Computed values

According to r²SCAN, Si2CGe (C2/m) (remark: doubtful: a label or description may not fit the structure that was computed) has a formation energy of 1.08 eV per atom.
According to HLE16, CdBeZn2S4 (I-42m) has an onset of strong absorption (10 per μm) of 4.626 eV, a reflectance at 589 nm of 14.31 %, a refractive index at 589 nm of 2.217, an extinction coefficient at 589 nm of 0.000, a refractive index at 193 nm of 2.609 and an extinction coefficient at 193 nm of 1.404.
According to HSE, VRh3 (Pm-3m) has an elastic constant C44 of 226.9 GPa, a Poisson's ratio (Hill average) of 0.241, a longitudinal speed of sound in a polycrystal of 6.918 km/s, a transverse speed of sound in a polycrystal of 4.039 km/s and an elastic Debye temperature of 564.2 K.
At the GGA-PBEsol level, LaHgGa (P6_3/mmc) shows a density of states within about 0.2 eV of the Fermi level of 0.789 states/eV per atom.